First-principles data

crystal & symmetry & case & functional & remark & result \\
\hline
Rh2Si & Pnma, no. 62 & native Rh interstitial, most favourable hollow-site position identified, excluding dumbbell configurations & RPBE + dilute-defect thermodynamics with r2SCAN vibrations & not checked against measurements & log10 of the equilibrium defect concentration per lattice site at 400 °C in the stoichiometric crystal -25.2; log10 of the equilibrium defect concentration per lattice site at 400 °C with 0.2 at.% excess Rh -22.8; log10 of the equilibrium defect concentration per lattice site at 400 °C with 0.2 at.% excess Si -29.9 \\
F2 adsorption complex on clean Ti(0001) & - & coverage 0.84 per nm², reacted: split into 2 × F (on Ti), 1 F-F bond opened & RPBE & the slab's magnetism is unchecked & minimum F-Ti distance between adsorbate F and surface Ti 2.11 angstrom \\
monoclinic HfO2 & P21/c & W on Hf's site, charge +1, spin 1/2, about C1 symmetry, nucleus: Hf with 7 O at 2.04 to 2.23 Å, 3.42 Å from the atom with the most spin & HSE06 & hardly checked against measurements for such a metal; the isotropic part lacks core polarization & isotropic hyperfine coupling constant of ¹⁷⁷Hf 26.4 MHz; ¹⁷⁷Hf dipolar HFC A_dip (A∥ = A_iso + 2A_dip) 1.02 MHz \\
isolated neutral Te–Lu diatomic system & - & collision treated classically, repulsive wall only, lowest state found, as a function of relative translational energy & scalar-relativistic CCSD(T) & not checked against measurements & MTCS at 100 eV 5.70 Å²; MTCS at 300 eV 3.62 Å²; MTCS at 1000 eV 2.05 Å² \\
zinc blende GeSi & - & complex of a Si vacancy and a C substitutional on Si, an ordered alloy, charge +1, spin 1/2, about Cs symmetry, nucleus: Si with 4 Ge at 2.40 to 2.42 Å, 6.33 Å from the atom with the most spin & DD-PBE0 on HSE06 geometries & sensitive to the k-mesh & atomic spin population (Voronoi partitioning) 0.031 electrons \\
melt-quenched amorphous InGaZnO4 (quench rate 3 K/ps) & - & Zn atom (bonded to 4 O; 2.07 Å from the defect) at an O vacancy (charge +2; the missing O was bonded to 1 In, 1 Ga and 2 Zn; nearest metals Zn at 2.1 Å, Zn at 2.3 Å, In at 2.5 Å, Zn at 3.0 Å and Ga at 3.1 Å) & LAK on r2SCAN geometries & such values missed their lab check; a learned potential made the glass; includes a lasting rearrangement of the glass & nuclear quadrupole coupling constant C_Q of ⁶⁷Zn 35.8 MHz \\
N-for-O substitution in amorphous In-Ga oxide with 3 In to every 1 Ga & - & O site originally coordinated by Ga (1.91 Å) and three In (2.20, 2.21 and 2.33 Å) & r2SCAN & a learned potential made the glass; not checked against measurements, and a related check on crystals missed; one site in one model & charge-state transition level (1+/1-) referenced to the VBM 0.71 eV \\
an O vacancy in amorphous In-Zn oxide (In:Zn = 2:1) & - & 168-atom sample no. 8 & HSE06 (relaxed in HSE06) + transition-state theory with r2SCAN prefactors & a learned potential made the glass; not checked against measurements; the highest saddle's energy is only estimated; corrected for the glass's own relaxation & Ea of defect diffusion in charge state +2, 100–400 °C 1.67 eV; log10 of the frequency factor D0 for diffusion in cm²/s, charge +2, 100–400 °C 0.8 \\